Q: What does SevenNet-l3i5+D3(BJ) (machine-learned potential) give for YTaBr7F (P1)?
A: The lowest optical phonon at the zone centre (negative if imaginary) is 25.03 cm⁻¹.

Task: estimate the PBE result for Ba3I4O2Sr (No. 8) (-2.4% uniaxial strain along [010]).
Answer: longest distance from O to its first shell of neighbours 2.546 Å and mean transverse strain 0.993 %

Task: estimate the LDA result for FeS2Se2Zr2 (No. 8).
Answer: largest spin moment on one atom 2.408 μB

Q: What does PBE give for YPtSb (F-43m)?
A: The bulk modulus is 98 GPa.